With MS0, we obtain for Cd-site In (In(Cd)) in CdMg3O4 (space group Cmmm) (1/4 substitution) (remark: doubtful: it includes the strain energy of another functional's geometry) a substitution energy of 0.93 eV. With optB88-vdW, we obtain for Bi3Hf2Sb3 (space group Cm) a theoretical band gap of 0.00 eV.